* hydroxylated m-ZrO2(-111) slab with 4.5 bridge-bonded OH per nm² of surface, C atom (bonded to 3 H and C; one of 6 alike) of intact adsorbed SiH2(NHtBu)2, coverage 0.75 per nm²: r2SCAN on r2SCAN+rVV10 geometries (remark: a bond of the surface opens) Bader charge of C (ground state) 0.01 e, Bader charge of C (with the core hole, counting its charge) -1.09 e, adsorbate's gain of Bader electrons with the core hole (which overstates the charge transfer) 0.12, range of the initial-state C 1s shifts over the like atoms (highest less lowest) 0.46 eV